TiCoAl2 [No. 123]; DFT (PBEsol); DOS within ~0.2 eV of EF 0.760 states/eV per atom; average band velocity magnitude at EF 3.182 10⁵ m/s; polycrystalline shear modulus in the Voigt-Reuss-Hill approximation 90.44 GPa; Hill Young's modulus EH 225.0 GPa; elastic constant C11 254.8 GPa; elastic constant C12 79.75 GPa
ZrTiMoO6 [Cm], on the lattice of HfZrMoO6; hybrid DFT (HSE06); net magnetization 0.22 Bohr magnetons per atom
Ru2Rh4Ni5 [No. 2]; DFT (PBEsol) (remark: without LO-TO splitting); maximum zone-center phonon frequency (no LO-TO splitting) 267 cm^-1
TiNbF6 [Fm-3m]; DFT (LDA) (remark: doubtful); net magnetization 0.37 Bohr magnetons per atom